crystal & system & theory & remark & result \\
\hline
HfH2(101) grown on SrN2O6(100) & - & r2SCAN+rVV10 & this method failed a lab check: work of separation & W_sep 3.51 J/m^2 \\
interface between ZrZn and InGaP2(001) & - & r2SCAN with HSE06 band edges & this method failed its lab check & Φ_Bn 0.90 eV; Φ_Bp 0.84 eV \\
WSi2N4/MoTeSe van der Waals heterostructure & - & r2SCAN+rVV10 with HSE06 band edges & - & band offset CBM(WSi2N4) − CBM(MoTeSe) 1.191 eV \\
Na as an interstitial at the interface of SiO2 on Si0.5Ge0.5(001) & 1.62×10¹⁴ per cm² & DFT-r2SCAN & a nearly equal site gives another shift; includes band bending; a lone dopant may differ; an idealized interface; this method failed its lab check & dopant-induced potential step at the SiO2/Si0.5Ge0.5 interface (positive when SiO2 bands rise relative to Si0.5Ge0.5) -2.08 eV \\
YRh on O-terminated diamond(001) & - & r2SCAN with HSE06 band edges & this method failed its lab check & Φ_Bn 4.79 eV; Φ_Bp 0.51 eV \\
NdS(100) grown on cubic CdSe(100) & - & r2SCAN+rVV10 & this method failed a lab check: work of separation & W_sep 0.83 J/m^2 \\
BeAl2O4(101) (olivine type)–CuZn(110) interface & - & r2SCAN+rVV10 & this method failed a lab check: a work of adhesion's change between two substrates & W_sep 0.81 J/m^2; work of adhesion (capped at twice the metal surface energy) 0.81 J/m^2; wetting angle θ 120 deg \\
PbSn0.25Ti0.75O3/AgNbO3 interface on AgNbO3(001) & - & a dielectric-dependent hybrid with spin–orbit coupling & this method failed a lab check: barrier for electrons & band offset CBM(AgNbO3) − CBM(PbSn0.25Ti0.75O3) -0.462 eV \\